Relaxed structures from a DFT study of the reaction AlH3(N(CH3)3)* → AlH2(N(CH3)3)* + H* on Al/Sc-terminated Al3Sc(111) precovered with 3.0 (Cp) per nm²

They can include metastable forms and reference structures, such as a clean host or a free molecule. Learned potentials proposed many of the starting structures, and made any amorphous part.

A slab (Al84C30H30Sc28), relaxed in rev-vdW-DF2 with the first 56 atoms held:
172
Lattice="15.3199 0 0 -7.66 13.2674 0 0 0 27.5" pbc="T T F"
Sc 0 0 6
Al 7.66 0 6
Al 2.736 0.948 6
Al 10.396 0.948 6
Sc 5.471 1.895 6
Al 13.131 1.895 6
Al 0.547 2.843 6
Al 8.207 2.843 6
Al 3.283 3.791 6
Sc 10.943 3.791 6
Al -1.641 4.738 6
Al 6.019 4.738 6
Sc 1.094 5.686 6
Al 8.754 5.686 6
Al -3.83 6.634 6
Al 3.83 6.634 6
Al -1.094 7.581 6
Sc 6.566 7.581 6
Al 1.641 8.529 6
Al 9.301 8.529 6
Sc -3.283 9.477 6
Al 4.377 9.477 6
Al -0.547 10.424 6
Al 7.113 10.424 6
Al -5.471 11.372 6
Sc 2.189 11.372 6
Al -2.736 12.32 6
Al 4.924 12.32 6
Al 6.019 0.316 8.364
Al 13.678 0.316 8.364
Al 1.094 1.264 8.364
Sc 8.754 1.264 8.364
Al 3.83 2.211 8.364
Al 11.49 2.211 8.364
Sc -1.094 3.159 8.364
Al 6.566 3.159 8.364
Al 1.641 4.107 8.364
Al 9.301 4.107 8.364
Sc 4.377 5.054 8.364
Al 12.037 5.054 8.364
Al -0.547 6.002 8.364
Al 7.113 6.002 8.364
Al 2.189 6.95 8.364
Sc 9.848 6.95 8.364
Al -2.736 7.897 8.364
Al 4.924 7.897 8.364
Sc 0 8.845 8.364
Al 7.66 8.845 8.364
Al -4.924 9.793 8.364
Al 2.736 9.793 8.364
Al -2.189 10.74 8.364
Sc 5.471 10.74 8.364
Al 0.547 11.688 8.364
Al 8.207 11.688 8.364
Sc -4.377 12.636 8.364
Al 3.283 12.636 8.364
Sc 12.019 0.64 10.674
Sc 2.197 2.549 10.69
Sc 7.666 4.417 10.701
Sc -2.183 6.302 10.726
Al -4.392 8.185 10.745
Sc 3.295 8.239 10.727
Sc 8.764 10.1 10.702
Sc -1.126 12.001 10.727
Al -0.547 1.548 10.78
Al 7.086 1.57 10.79
Al 9.862 2.538 10.799
Al 4.948 3.457 10.792
Al 12.578 3.452 10.818
Al 0.013 4.406 10.827
Al 2.733 5.389 10.809
Al 10.41 5.359 10.81
Al 5.489 6.337 10.813
Al 0.544 7.237 10.787
Al 8.194 7.276 10.8
Al -1.603 9.144 10.757
Al 6.054 9.176 10.818
Al 1.091 10.118 10.822
Al -3.879 11.112 10.775
Al 3.829 11.091 10.821
Al 6.573 12.034 10.797
Al 1.64 12.925 10.784
Al 4.347 0.643 10.858
Al -6.053 12.957 10.852
Al 7.712 0.032 13.042
Al 10.345 0.921 13.037
Al 8.22 2.775 13.025
Al 3.367 3.825 13.011
Al 8.786 5.748 13.045
Al 1.545 8.486 13.036
Sc -3.299 9.485 13.045
Al 4.473 9.578 13.045
Al 13.221 1.824 13.129
Al 0.49 2.674 13.091
Al -1.625 4.631 13.051
Al 5.988 4.777 13.093
Al 3.882 6.61 13.089
Al 9.393 8.522 13.095
Al -0.627 10.363 13.134
Al 7.14 10.638 13.103
Al 2.612 0.902 13.166
Al -3.853 6.7 13.154
Al -1.124 7.63 13.177
Al -2.841 12.269 13.165
Al 5.025 12.37 13.151
Al -5.505 11.4 13.311
Sc 5.477 1.871 13.617
Sc 10.931 3.79 13.588
Sc 1.099 5.642 13.558
Sc 6.607 7.649 13.616
Sc 2.159 11.321 13.587
Sc -0.016 0.034 14.418
H 2.305 3.479 15.628
H 8.422 9.43 15.645
H -0.348 3.695 15.693
C 1.754 4.413 15.655
C 0.34 4.532 15.691
C 7.635 8.678 15.684
H 3.094 9.06 15.725
H 0.418 9.542 15.73
C 2.613 10.035 15.72
C 1.214 10.283 15.721
C 5.387 0.609 15.817
C 6.621 1.311 15.817
H 9.283 2.115 15.829
C 6.341 2.7 15.849
C 11.433 2.731 15.819
C 10.025 2.904 15.782
C 9.751 4.295 15.78
H 8.764 4.743 15.836
C 10.991 4.988 15.836
C 2.307 5.714 15.793
C 0.017 5.909 15.831
C 7.842 7.279 15.813
C 6.237 8.921 15.772
H 5.764 9.898 15.798
C 3.274 11.285 15.846
C 1.016 11.681 15.831
H 7.61 0.87 15.876
H 3.284 1.343 15.937
C 4.342 1.573 15.858
H 11.957 1.78 15.885
C 4.932 2.863 15.884
H 7.079 3.491 15.934
C 12.027 4.022 15.861
H 3.365 5.938 15.884
H 11.122 6.064 15.935
C 1.236 6.635 15.899
H 8.816 6.805 15.872
C 5.587 7.673 15.936
H 4.346 11.427 15.922
H 0.046 12.154 15.94
C 2.292 12.304 15.912
H -2.401 12.798 15.89
H 4.412 3.81 15.99
H -2.239 4.24 15.989
H -0.979 6.329 15.957
C 6.577 6.656 15.961
H 10.147 0.093 16.076
H 6.393 5.6 16.139
H 4.525 7.534 16.111
H 1.328 7.697 16.094
C 0.749 1.046 16.578
C 14.655 1.128 16.586
H 1.423 1.895 16.616
H 14.066 2.039 16.625
C 7.577 12.177 16.635
H -5.536 12.542 16.619
C -6.548 12.943 16.603
C 6.48 13.077 16.624
H 7.519 11.097 16.708
H 5.429 12.818 16.699
